Simulation summary

1. low-density a-InGaZnO$_{4}$ model with ρ = 5.53 g·cm⁻³, Ga atom (bonded to 4 O; 3.96 Å from the defect) at an O vacancy holding one H (charge -1; as H on metal; the missing O was bonded to 3 In and 1 Zn; nearest metals In at 1.7 Å, Zn at 2.0 Å, In at 2.5 Å, In at 2.7 Å and In at 2.8 Å): DFT (r2SCAN) (remark: not checked against measurements; a learned potential made the glass; it may ionize in a larger cell; metals trap two of the electrons, and in HSE06 such forms are almost never as stable as charge +1; without the cell's charged background, about 0.2 eV higher per unit of positive charge; with the core hole its sign may differ) Ga 1s XPS binding energy shift (initial-state approximation) referenced to the mean of all Ga sites in the defect-free film -0.04 eV, initial-state Ga 1s core-level binding energy shift relative to the same atom in the defect-free structure -0.01 eV